Formula	Symmetry	Case	Method	Remark	Result
ScTiIrNi	F-43m	-	MACE-MPA-0 (machine-learned potential)	-	polycrystalline longitudinal sound velocity 4.788 km s⁻¹; transverse wave speed cT in a polycrystalline solid 1.937 km s⁻¹; Debye temperature derived from elastic moduli 261.7 K
CsCuAs (010)	C2/m	film 6.2 angstroms in thickness	PBEsol	-	surface energy 0.51 J/m^2
D022 NbAl3	I4/mmm	Be substituting for Al (site 1 of 2), 16.7% Be	r2SCAN-L	-	DOS within ~0.4 eV of EF 0.319 states/eV per atom
PdIn	Pm-3m	aluminum atom occupying a palladium lattice site (AlPd), substituted fraction x = 1/16	v2-sregTM	-	DOS within ~0.4 eV of EF 0.327 states/eV per atom
Rb2NiCl5 (100)	I4mm	film 17.6 angstroms in thickness	r2SCAN	doubtful: two programs disagree under PBEsol	theoretical energy gap 0.77 eV
UAsSb	P4/nmm	silicon atom occupying an arsenic lattice site (SiAs), substituted fraction x = 1/8	PBEsol	-	energy of substitution 1.43 eV
Nb2WSi3Ge3	C2	-	r2SCAN	-	average distance from Si to its 14 nearest neighbors 2.879 angstrom; average distance from Ge to its 14 nearest neighbors 2.881 angstrom
Ca2Pd6Ge3 (10-10)	P-62m	film 18.9 angstroms in thickness	HSE06	-	theoretical energy gap 0.00 eV
CaSn2Se3 (010)	C2/m	film 12.7 angstroms in thickness	r2SCAN	-	average nearest-neighbour interatomic distance 2.845 angstrom; extent of the slab's atomic coordinates along the surface normal 10.43 angstrom; separation of the closest pair of atoms 2.793 angstrom
CaYNi2As2	P-3m1	lanthanum atom occupying a calcium lattice site (LaCa), substituted fraction x = 1/4	r2SCAN	-	unit-cell edge length a 4.035 angstrom; length of lattice vector c 8.021 angstrom; average distance from the dopant site to its 12 nearest neighbors 3.139 angstrom; ΔV_atom/V_atom 0.819 %
Zr2IrPtSi2	Pmn21	(100) surface, 7.8 Å film	MACE-MPA-0 (machine-learned potential)	-	surface energy 2.24 J/m^2
MgCd7Te8	Fmm2	neutral Te vacancy (site 4 of 4), 32-atom cell	HSE06	-	theoretical largest eigenvalue gap in the neighborhood of the Fermi level 1.796 eV; theoretical energy gap between occupied and unoccupied states 1.796 eV
VIrGa (10-10)	P-62m	film 6.2 angstroms in thickness	r2SCAN+rVV10	-	theoretical energy gap 0.00 eV
SrGa6	P4/mmm	-	MACE-MPA-0 (machine-learned potential)	-	formation enthalpy -0.29 eV per atom
Sc3ZnAl3Si2	P-62m	-	r2SCAN	-	V/N 17.1 A^3/atom
GaAlBi2	R3m	(11-20) surface, 11.2 Å film	PBEsol	doubtful: the gap is so narrow that the bands may be crossed or inverted	theoretical energy gap 0.10 eV
ZrTe	P4/nmm	-	r2SCAN+rVV10	-	theoretical energy gap 0.00 eV
RbBeF3	P212121	(001) surface, 6.3 Å film	SevenNet-0 (machine-learned potential)	-	surface energy 0.16 J/m^2
Ti2Ga3	P4/m	-	BEEF-vdW	-	DOS within ~0.2 eV of EF 0.550 states/eV per atom
BaCuCrAs2	I-4m2	-	WC	-	DOS within ~0.2 eV of EF 0.439 states/eV per atom; electron spin polarization in an energy window around EF 95.10 %; largest on-site spin moment 3.138 Bohr magnetons
LaZnPO (100)	P4/nmm	film 10.0 angstroms in thickness	BEEF-vdW	doubtful: it includes the strain energy of another functional's geometry	surface energy 0.92 J/m^2
VFe5S8	Pm	-	PET-OMat-S (machine-learned potential)	-	formation enthalpy -0.45 eV per atom
Zr2TiO6	P42/mnm	-	OFR2	-	theoretical smallest direct gap 2.780 eV
Ta3NbPd8	Immm	-	PET-OMAD-S (machine-learned potential)	-	V/N 15.5 A^3/atom